First-principles data

Crystal; Symmetry; Case; Functional; Remark; Formation energy [eV]
orthorhombic hafnium tantalum molybdenum silicide Hf2TaMoSi2; Pmc2_1, No. 26; neutral Ta-site vacancy, pure-element reservoirs, 24-atom supercell; HSE06 hybrid DFT; doubtful: it includes the strain energy of another functional's geometry; 3.81